According to ωB97M-V/SMD//B3LYP-D4, the aqueous reaction of water with the GaN model cluster Ga(OH)2(H2O)-NH2 that breaks the Ga–N bond (+3 explicit H2O, pure H2O, hydrolysis) (remark: this method missed its lab check; the metal has fewer neighbors than in many solids, so may react far more easily than its film; the metal may hold too few waters; ωB97M-V's barriers on metals are below measured ones) has a ΔG‡ at 25 °C (maximum rise in G from the reactants or any prior minimum) of 48.6 kJ mol⁻¹ and a per-bond log10 TST rate (rate in s⁻¹) in water alone at T = 25 °C of 4.3.

At the PBE0-D3(BJ)/SMD//B3LYP-D4 level, Si-O bond breaking by F⁻(aq) in SiO2 modeled as a Si(OSiH3)3-OSiH3 cluster (3 extra explicit H2O, [etchant] = 1 M, associative pathway) (remark: this method missed its lab check) shows a ΔG‡ at 25 °C (maximum rise in G from the reactants or any prior minimum) of 85.6 kJ mol⁻¹ and a log10 of the pseudo-first-order Eyring rate constant per bond in s⁻¹ at 25 °C and 1 mol/L etchant of -2.2.